Simulation summary

compound & space group & system & functional & result & measured \\
\hline
TaWSe4 (tantalum tungsten selenide) & - & nanosheet & GGA-PBEsol & density of states within about 0.2 eV of the Fermi level 0.553 states/eV per atom & - \\
TaNb2N3 & Cm & - & r²SCAN & density of states within about 0.2 eV of the Fermi level 0.054 states/eV per atom & - \\
YGaTe2H2 & Pmm2 & - & GGA-PBE & density of states within about 0.2 eV of the Fermi level 0.196 states/eV per atom & - \\
CrN (chromium nitride) & P-6m2 & - & GGA-PBE & density of states within about 0.2 eV of the Fermi level 0.709 states/eV per atom; mean Fermi velocity 3.308 10⁵ m/s; shear modulus (Hill average) 231.0 GPa; Young's modulus (Hill average) 569.5 GPa; elastic constant C11 678.2 GPa; elastic constant C12 168.2 GPa & CrN (Fm-3m): Young's modulus 400 GPa (298 K) \\
BaLaTi2O6 & Fm-3m & +3.38% shear strain between [001] and [110] & r²SCAN & density of states within about 0.2 eV of the Fermi level 0.270 states/eV per atom; energy relative to the unstrained cell 4.639 meV/atom; shear stress 3.535 GPa & - \\
BaSrRu2O6 & Imm2 & - & WC & density of states within about 0.2 eV of the Fermi level 0.573 states/eV per atom; spin polarisation near the Fermi level -2.23 %; largest spin moment on one atom 0.996 μB & - \\
HfN (hafnium nitride) & Fm-3m & cell parameters taken from NbN & r2SCAN+SOC & density of states within about 0.2 eV of the Fermi level 0.267 states/eV per atom; mean Fermi velocity 11.72 10⁵ m/s & - \\
2H-tantalum disulfide & P63/mmc & - & PBE+D3(BJ) & density of states within about 0.2 eV of the Fermi level 0.746 states/eV per atom & - \\